Computed values

| compound | space group | method | theoretical band gap E<sub>g</sub> [eV] |
|---|---|---|---|
| orthorhombic Sr<sub>3</sub>Ca<sub>4</sub>Ag<sub>4</sub> | Immm | r²SCAN | 0.00 |